{"compound": "L12 CrPd3", "space_group": "Pm-3m", "method": "PBEsol+DMFT", "remark": "not the ground state", "largest paramagnetic-state d-shell local moment at long times [Bohr magnetons]": 4.288, "largest instantaneous d-shell magnetic moment [Bohr magnetons]": 4.383}
{"compound": "PtNiTe4", "space_group": "P2/m", "method": "PBEsol+DMFT", "largest paramagnetic-state d-shell local moment at long times [Bohr magnetons]": 0.111, "largest instantaneous d-shell magnetic moment [Bohr magnetons]": 1.015, "quasi-particle mass in units of the bare band mass": 1.113}
{"compound": "Co3Al", "space_group": "Fm-3m", "method": "PBEsol+DMFT", "largest paramagnetic-state d-shell local moment at long times [Bohr magnetons]": 1.585, "largest instantaneous d-shell magnetic moment [Bohr magnetons]": 1.866, "quasi-particle mass in units of the bare band mass": 5.089}
{"compound": "MnS2", "space_group": "R-3m", "method": "PBEsol+DMFT", "largest paramagnetic-state d-shell local moment at long times [Bohr magnetons]": 3.148, "largest instantaneous d-shell magnetic moment [Bohr magnetons]": 3.383}
{"compound": "TiMnRhGe", "space_group": "F-43m", "system": "+0.8% biaxial strain in the (001) plane", "method": "PBEsol+DMFT", "largest paramagnetic-state d-shell local moment at long times [Bohr magnetons]": 0.104, "largest instantaneous d-shell magnetic moment [Bohr magnetons]": 1.815}
{"compound": "2H-NbSe2", "system": "+4.5% biaxial strain in the (0001) plane, other dimensions held", "method": "PBEsol+DMFT", "largest paramagnetic-state d-shell local moment at long times [Bohr magnetons]": 0.371, "largest instantaneous d-shell magnetic moment [Bohr magnetons]": 1.723, "quasi-particle mass in units of the bare band mass": 1.278}
{"compound": "Ba2SrNiO4", "space_group": "C2/c", "method": "PBEsol+DMFT", "largest paramagnetic-state d-shell local moment at long times [Bohr magnetons]": 1.879, "largest instantaneous d-shell magnetic moment [Bohr magnetons]": 1.922}
{"compound": "LaCo2Ge2", "space_group": "I4/mmm", "method": "PBEsol+DMFT", "largest paramagnetic-state d-shell local moment at long times [Bohr magnetons]": 0.266, "largest instantaneous d-shell magnetic moment [Bohr magnetons]": 1.434, "quasi-particle mass in units of the bare band mass": 1.393}
{"compound": "Ba2ZrTiN4", "space_group": "P4mm", "method": "PBEsol+DMFT", "largest paramagnetic-state d-shell local moment at long times [Bohr magnetons]": 0.051, "largest instantaneous d-shell magnetic moment [Bohr magnetons]": 1.367}
{"compound": "CaVMnP2", "space_group": "I-4m2", "method": "PBEsol+DMFT", "largest paramagnetic-state d-shell local moment at long times [Bohr magnetons]": 1.703, "largest instantaneous d-shell magnetic moment [Bohr magnetons]": 2.461}
{"compound": "Zr2Ni2GeSi", "space_group": "P4mm", "method": "PBEsol+DMFT", "largest paramagnetic-state d-shell local moment at long times [Bohr magnetons]": 0.116, "largest instantaneous d-shell magnetic moment [Bohr magnetons]": 1.004, "quasi-particle mass in units of the bare band mass": 1.265}
{"compound": "RhAl5", "space_group": "P4/mmm", "method": "PBEsol+DMFT", "largest paramagnetic-state d-shell local moment at long times [Bohr magnetons]": 0.053, "largest instantaneous d-shell magnetic moment [Bohr magnetons]": 1.097, "quasi-particle mass in units of the bare band mass": 1.017}
{"compound": "YCrF6", "space_group": "Fm-3m", "system": "on the lattice of YTiF6", "method": "PBEsol+DMFT", "largest paramagnetic-state d-shell local moment at long times [Bohr magnetons]": 2.942, "largest instantaneous d-shell magnetic moment [Bohr magnetons]": 3.021}
{"compound": "CrFe2Si", "space_group": "I4/mmm", "method": "PBEsol+DMFT", "largest paramagnetic-state d-shell local moment at long times [Bohr magnetons]": 1.239, "largest instantaneous d-shell magnetic moment [Bohr magnetons]": 2.235, "quasi-particle mass in units of the bare band mass": 2.238}
{"compound": "Co2Al2SnSi", "space_group": "Imma", "method": "PBEsol+DMFT", "largest paramagnetic-state d-shell local moment at long times [Bohr magnetons]": 0.280, "largest instantaneous d-shell magnetic moment [Bohr magnetons]": 1.338, "quasi-particle mass in units of the bare band mass": 1.510}
{"compound": "NiAl3", "space_group": "Cmcm", "method": "PBEsol+DMFT", "largest paramagnetic-state d-shell local moment at long times [Bohr magnetons]": 0.000, "largest instantaneous d-shell magnetic moment [Bohr magnetons]": 0.948, "quasi-particle mass in units of the bare band mass": 1.044}
{"compound": "Cs2NaLiMn2Te4", "space_group": "C222", "method": "PBEsol+DMFT", "remark": "not the ground state", "largest paramagnetic-state d-shell local moment at long times [Bohr magnetons]": 4.837, "largest instantaneous d-shell magnetic moment [Bohr magnetons]": 4.855}
{"compound": "ZrV3B8", "space_group": "P6/mmm", "method": "PBEsol+DMFT", "largest paramagnetic-state d-shell local moment at long times [Bohr magnetons]": 0.141, "largest instantaneous d-shell magnetic moment [Bohr magnetons]": 1.766, "quasi-particle mass in units of the bare band mass": 1.170}
{"compound": "Pt2Co5NiGe4", "space_group": "Fmm2", "method": "PBEsol+DMFT", "largest paramagnetic-state d-shell local moment at long times [Bohr magnetons]": 0.649, "largest instantaneous d-shell magnetic moment [Bohr magnetons]": 1.518, "quasi-particle mass in units of the bare band mass": 1.766}
{"compound": "Y3Ru2Au", "space_group": "P4/mmm", "method": "PBEsol+DMFT", "largest paramagnetic-state d-shell local moment at long times [Bohr magnetons]": 0.083, "largest instantaneous d-shell magnetic moment [Bohr magnetons]": 1.454, "quasi-particle mass in units of the bare band mass": 1.083}
{"compound": "NiAl4Ge", "space_group": "P4/mmm", "method": "PBEsol+DMFT", "largest paramagnetic-state d-shell local moment at long times [Bohr magnetons]": 0.029, "largest instantaneous d-shell magnetic moment [Bohr magnetons]": 0.949, "quasi-particle mass in units of the bare band mass": 1.026}
{"compound": "GdFe2Si2", "space_group": "I4/mmm", "method": "PBEsol+DMFT", "largest paramagnetic-state d-shell local moment at long times [Bohr magnetons]": 0.341, "largest instantaneous d-shell magnetic moment [Bohr magnetons]": 1.713, "quasi-particle mass in units of the bare band mass": 1.413}
{"compound": "Ba2Ni2SnSbGe4", "space_group": "Amm2", "method": "PBEsol+DMFT", "largest paramagnetic-state d-shell local moment at long times [Bohr magnetons]": 0.027, "largest instantaneous d-shell magnetic moment [Bohr magnetons]": 0.969, "quasi-particle mass in units of the bare band mass": 1.084}
{"compound": "TaNbSi2C4", "space_group": "P3m1", "system": "-3% biaxial strain in the (10-10) plane", "method": "PBEsol+DMFT", "largest paramagnetic-state d-shell local moment at long times [Bohr magnetons]": 0.084, "largest instantaneous d-shell magnetic moment [Bohr magnetons]": 1.630, "quasi-particle mass in units of the bare band mass": 1.035}